Computed values

1. transition state of the gas-phase protolysis Cu(P(CH3)3)(acac) + HCl → Cu(P(CH3)3)Cl + Hacac, singlet path; Hacac: acetylacetone (enol), acac: acetylacetonate: ωB97X-D3(BJ) H···O separation in the nascent bond 1.04 angstrom, forming-bond H-O Mayer BO 0.70